Crystal & Space group & System & Method & Nearest Cl–W separation [Å] & Cl offset from the nearest ideal W position [Å] & Chlorine hopping distance [Å] \\
\hline
W & Pm$\bar{3}$n, cubic & Cl diffusing interstitially, at the highest saddle for diffusion in three dimensions, Cl next to 5 W & r2SCAN & 2.15 & 1.49 & 1.27 \\